Calculated properties

1T-lithium titanium disulfide(10-10), d_slab = 11.7 Å | DFT-r2SCAN | density of states within about 0.2 eV of the Fermi energy: 0.354 states/eV per atom
CoNiSi2(0 0 1) (No. 4), d_slab = 4.4 Å | PW91 | density of states within about 0.2 eV of the Fermi energy: 0.530 states/eV per atom
NbTa2O6 (No. 164) | DFT-PBE | density of states within about 0.2 eV of the Fermi energy: 0.553 states/eV per atom
TiTaCoAl3(0 1 0) (No. 38), d_slab = 7.3 Å | DFT-r2SCAN | density of states within about 0.2 eV of the Fermi energy: 0.575 states/eV per atom
CoNiSi4 (No. 123) | DFT-PBE | density of states within about 0.2 eV of the Fermi energy: 0.189 states/eV per atom
MoReS2Se2 (No. 8), free-standing 2D crystal, 1 ML | DFT (LDA) | density of states within about 0.2 eV of the Fermi energy: 0.481 states/eV per atom
delta-titanium hydride(1 1 1), d_slab = 5.1 Å | optB88-vdW | density of states within about 0.2 eV of the Fermi energy: 0.674 states/eV per atom
ordered Ga0.2Al0.8, thin (001)-oriented layer, ~12 Å thick ({311} of the parent cubic lattice), outermost Al replaced by In | DFT-PBEsol (remark: doubtful) | density of states within about 0.2 eV of the Fermi energy: 0.344 states/eV per atom
W2MoSi6 (No. 69) | DFT-PBE | density of states within about 0.2 eV of the Fermi energy: 0.083 states/eV per atom | Voigt–Reuss–Hill shear modulus: 186.9 GPa | Young's modulus (Voigt–Reuss–Hill average): 434.4 GPa
TiAu2 (I4/mmm), (001) surface, 16.9 Å film | DFT (LDA) | density of states within about 0.2 eV of the Fermi energy: 1.056 states/eV per atom | maximum atom-resolved spin moment: 0.000 μ_B
Al2Cu(0 0 1) (No. 71), d_slab = 12.4 Å | DFT-PBE | density of states within about 0.2 eV of the Fermi energy: 0.313 states/eV per atom
delafossite PtCoO2(11-20), d_slab = 8.6 Å | WC | density of states within about 0.2 eV of the Fermi energy: 0.553 states/eV per atom
MoReS4 (No. 8), free-standing 2D crystal, 2 ML | DFT (LDA) | density of states within about 0.2 eV of the Fermi energy: 0.432 states/eV per atom
VSiC2 (No. 160) | DFT-PBEsol | density of states within about 0.2 eV of the Fermi energy: 0.515 states/eV per atom | mean Fermi speed: 2.647 10⁵ m/s
Si2CGe(1 0 0) (No. 115), d_slab = 15.6 Å | PBE+D3(BJ) | density of states within about 0.2 eV of the Fermi energy: 0.111 states/eV per atom
CaMnSi(1 0 0) (No. 129), d_slab = 9.7 Å | DFT (LDA) | density of states within about 0.2 eV of the Fermi energy: 0.799 states/eV per atom | spin polarisation in the vicinity of the Fermi level: 4.04 % | maximum atom-resolved spin moment: 2.119 μ_B